DFT results

Formula  Space group  Case  Theory  Result  expt.
InThMo<sub>2</sub>N<sub>5</sub>  P2<sub>1</sub>/m, #11  -  r²SCAN  formation energy per atom -0.69 eV/atom  -
LuZrO<sub>3</sub>F  P2<sub>1</sub>, #4  -  r²SCAN  incompressibility 182 GPa  -
Co<sub>3</sub>Al<sub>2</sub>B<sub>2</sub>  Cmmm, #65  -  r²SCAN  shear elastic modulus 124 GPa; E 310 GPa  -
NiPd<sub>2</sub>O<sub>3</sub>  C2/c, #15  -  r2SCAN+U  formation energy per atom -0.81 eV/atom  -
ZnFeO<sub>2</sub>  Fdd2, #43  start: HSE06  DFT (HSE06)  E<sub>g</sub> (HSE06 starting point for G₀W₀) 0.96 eV  -
LaBi3O6  Ia-3  -  r2SCAN+rVV10  total magnetic moment per atom 0.00 Bohr magnetons per atom  -
Be(NO<sub>3</sub>)<sub>2</sub>  I-42d, #122  -  r2SCAN+rVV10  volume 20.6 A^3/atom  -
Cr<sub>2</sub>Mn<sub>2</sub>Al  R-3m, #166  double counting: fixed, bands: pbesol, kelvin: 600  PBEsol+DMFT at 600 K with a fixed double counting  DMFT magnetic-ion character of the band-edge states (lesser of the two edge values, 0 if there is no gap or a broad band defines it) 0.00 %  -
AgPtSe<sub>2</sub>  P-1, #2  -  r2SCAN+rVV10  density 9.51 g cm⁻³; energy above the convex hull of competing phases 134 meV atom⁻¹; cohesive energy of the solid 3.87 eV/atom; density of states at the Fermi level 0.30 per eV per atom  -
CsIn<sub>4</sub>Bi<sub>3</sub>  R-3c, #167  -  r2SCAN+rVV10  density 6.62 g cm⁻³; energy above the convex hull of competing phases 47 meV atom⁻¹; cohesive energy of the solid 2.55 eV/atom; density of states at the Fermi level 0.01 per eV per atom  -
SrZr(BO<sub>3</sub>)<sub>2</sub>  P6<sub>3</sub>/m, #176  -  r²SCAN  density 3.99 g cm⁻³; energy above the convex hull of competing phases 6 meV atom⁻¹; cohesive energy of the solid 6.83 eV/atom  -
Sc2WNiOs4B2  P4/mbm  -  GGA-PBEsol  incompressibility 280 GPa  -
Ti<sub>17</sub>MnO<sub>3</sub>  R3m, #160  -  r²SCAN  density 4.79 g cm⁻³; energy above the convex hull of competing phases 51 meV atom⁻¹; cohesive energy of the solid 5.20 eV/atom; density of states at the Fermi level 0.51 per eV per atom  -
ruthenium disulfide (RuS<sub>2</sub>)  Pnnm, #58  -  r2SCAN+rVV10  density 6.00 g cm⁻³; cohesive energy of the solid 4.98 eV/atom  RuS2 (Pa-3): cohesive energy 4.88 eV per atom; RuS2 (laurite, Pa-3): density 6.23 g/cm³ (calculated from X-ray cell)
PrCoSnH<sub>2</sub>  P6<sub>3</sub>/mmc, #194  -  r²SCAN  density 7.39 g cm⁻³; energy above the convex hull of competing phases 57 meV atom⁻¹; density of states at the Fermi level 0.50 per eV per atom  -
Li<sub>2</sub>AuSiO<sub>4</sub>  C2/c, #15  -  r²SCAN  density 5.59 g cm⁻³; energy above the convex hull of competing phases 99 meV atom⁻¹; cohesive energy of the solid 4.81 eV/atom  -